Simulation summary

At the DFT (PBEsol) level, monoclinic InB5As6 (Cm) shows a mean nearest-neighbor separation of 2.112 Å, a lattice parameter a of 6.125 Å, a b-axis lattice constant of 10.62 Å, a c-axis lattice parameter of 6.109 Å, a lattice parameter β (conventional cell) of 109.4 degrees and an avg. NN distance at the B site (4 neighbors) of 2.114 Å.